Calculated properties

Task: estimate the r2SCAN result for the strontium lutetium sulfide SrLu$_2$S$_4$ (Pnma, orthorhombic).
Answer: 5d-projected electron count per Lu site in the occupied bands 1.9, 4f-projected electron count per Lu site in the occupied bands 14, Lu 4f-band center vs. VBM (occupied states) -3.83 eV, 3p-projected electron count per S site in the occupied bands 4.9 and S 3p-band center vs. VBM (occupied states) -2.01 eV

Q: What does r²SCAN+U give for V$_6$O$_7$F$_5$ (P1, triclinic)?
A: The 3d-projected electron count per V site in the occupied bands is 3.1, the V 3d-band center vs. VBM (occupied states) is -2.95 eV, the 2p-projected electron count per O site in the occupied bands is 4.9, the O 2p-band center vs. VBM (occupied states) is -4.53 eV, the 2p-projected electron count per F site in the occupied bands is 5.6 and the F 2p-band center vs. VBM (occupied states) is -6.93 eV.